{"compound": "TaTiCN", "space_group": "P-6m2", "method": "HSE06 hybrid DFT", "computed energy gap [eV]": 0.0}
{"compound": "HfRhIrSn", "space_group": "F-43m", "method": "r2SCAN meta-GGA", "heat of formation [eV atom⁻¹]": -0.7}
{"compound": "Ga3Al2P4Sb", "space_group": "R3m", "method": "vdW-DF-cx", "remark": "doubtful: it includes the strain energy of another functional's geometry", "heat of formation [eV atom⁻¹]": -0.4}
{"compound": "SnPbSeTe", "space_group": "C2", "method": "HSE06 hybrid DFT", "excess enthalpy over a mechanical mixture of Pmm2 Pb2SeTe and Pmm2 Sn2SeTe [meV atom⁻¹]": 0.693}
{"compound": "CaZn3S2Se2", "space_group": "R3m", "method": "DFT (PBEsol)", "cell volume per atom [A^3/atom]": 23}
{"compound": "Ga2GeS", "space_group": "R-3m", "method": "PET-OMat-S (machine-learned potential)", "heat of formation [eV atom⁻¹]": -0.1}
{"compound": "Zn2SSe", "space_group": "I-42d", "method": "DFT (PBEsol)", "remark": "without LO-TO splitting", "maximum zone-center phonon frequency (no LO-TO splitting) [cm-1]": 314}
{"compound": "KSbS2", "space_group": "P-3m1", "method": "BEEF-vdW", "c13 [GPa]": 20.20, "c33 [GPa]": 73.87, "c44 [GPa]": 20.25, "νH": 0.258, "longitudinal sound velocity vl (polycrystalline) [km s⁻¹]": 4.452, "transverse elastic wave velocity in the polycrystal [km s⁻¹]": 2.542}
{"compound": "ZnO", "space_group": "F-43m", "system": "-2.4% uniaxial deformation along [110]", "method": "HSE06 hybrid DFT", "computed energy gap [eV]": 2.3, "experiment": "unstrained ZnO (zinc blende, F-43m): band gap 3.27 eV"}
{"compound": "Pt2Rh3Al5", "space_group": "P4/mmm", "method": "MACE-MPA-0 (machine-learned potential)", "remark": "doubtful: the cell is unstable against strain in DFT", "Voigt–Reuss–Hill shear modulus [GPa]": 43.02, "E_VRH [GPa]": 120.0, "c11 [GPa]": 200.2, "c12 [GPa]": 180.7, "c13 [GPa]": 179.0, "c33 [GPa]": 228.5}
{"compound": "Mg6Zn2N", "space_group": "Fm-3m", "method": "HISS", "electronic DOS in a window of about ±0.2 eV centered on the Fermi energy [states/eV per atom]": 0.281}
{"compound": "ScZnAlO4", "space_group": "R3m", "method": "rigid-ion Morse (force field)", "remark": "without LO-TO splitting", "maximum zone-center phonon frequency (no LO-TO splitting) [cm-1]": 795}
{"compound": "Sr2AlTaO6", "space_group": "Fm-3m", "system": "at the lattice parameters of Ba2AlTaO6", "method": "r2SCAN meta-GGA", "remark": "without LO-TO splitting", "maximum zone-center phonon frequency (no LO-TO splitting) [cm-1]": 789}
{"compound": "HfTeSe", "space_group": "C2/m", "method": "rVV10", "electronic DOS in a window of about ±0.4 eV centered on the Fermi energy [states/eV per atom]": 0.185, "excess enthalpy over a mechanical mixture of P-3m1 HfSe2 and P-3m1 HfTe2 [meV atom⁻¹]": 3.536}
{"compound": "KRb2Ag3Sb2", "space_group": "R-3m", "method": "r2SCAN meta-GGA", "electron band mass [m0]": 0.35}
{"compound": "CsKAg2O4", "space_group": "C2", "system": "-1% biaxial strain in the (001) plane", "method": "r2SCAN meta-GGA", "a-axis lattice constant [angstrom]": 6.902, "b lattice parameter [angstrom]": 9.393, "unit cell dimension c [angstrom]": 5.825, "density ρ [g/cc]": 4.178, "mean distance to the closest neighbouring atom [angstrom]": 2.207, "min. Ag–1NN distance [angstrom]": 1.993}
{"compound": "Ti3Zn2In", "space_group": "P4/mmm", "method": "HSE06 hybrid DFT", "lowest zone-center optical phonon frequency (negative if imaginary) [cm-1]": 84.34}
{"compound": "Zn4SSe2Te", "space_group": "Cmmm", "method": "r2SCAN meta-GGA", "electronic DOS in a window of about ±0.2 eV centered on the Fermi energy [states/eV per atom]": 0.178, "Voigt–Reuss–Hill shear modulus [GPa]": 37.79, "E_VRH [GPa]": 97.58, "νH": 0.291, "longitudinal sound velocity vl (polycrystalline) [km s⁻¹]": 4.536, "transverse elastic wave velocity in the polycrystal [km s⁻¹]": 2.462}
{"compound": "HfZrAl2", "space_group": "Amm2", "method": "r2SCAN meta-GGA", "EPC constant λ": 0.447, "electron mean free path λ (300 K) [nm]": 5.242}
{"compound": "FeIr2Cd3", "space_group": "P4/mmm", "method": "r2SCAN+SOC", "remark": "not the ground state", "net magnetization [μB per atom]": 0.5}
{"compound": "Zr2TiS3H3I3", "space_group": "Cm", "system": "at the lattice parameters of Zr2TiS3H3Br3", "method": "r2SCAN+D3(BJ)", "lowest zone-center optical phonon frequency (negative if imaginary) [cm-1]": 113.8}
{"compound": "YZnCuSi2", "space_group": "I-4m2", "method": "DFT (PBEsol)", "lowest zone-center optical phonon frequency (negative if imaginary) [cm-1]": 76.33, "ρab (phonon-limited, 300 K) [μΩ cm]": 25.47, "c-axis ρe-ph at 300 K [μΩ cm]": 20.78, "EPC constant λ": 0.352, "electron mean free path λ (300 K) [nm]": 8.689}
{"compound": "Mg2AgInTe4", "space_group": "I-42m", "method": "PET-MAD-S 1.6+D3(BJ) (machine-learned potential)", "lowest zone-center optical phonon frequency (negative if imaginary) [cm-1]": 34.34, "average lattice thermal conductivity at 300 K [W m-1 K-1]": 2.654, "in-plane (⊥ c) lattice thermal conductivity at 300 K [W m-1 K-1]": 2.793, "phonon thermal conductivity along the c-axis at 300 K [W m-1 K-1]": 2.375, "isotropic average of the lattice thermal conductivity tensor at 300 K in the absence of isotopic disorder [W m-1 K-1]": 2.683}
{"compound": "HfNi2Si2", "space_group": "I4/mmm", "system": "at the lattice parameters of TiNi2Si2", "method": "DFT (PBEsol)", "lowest zone-center optical phonon frequency (negative if imaginary) [cm-1]": 150.3}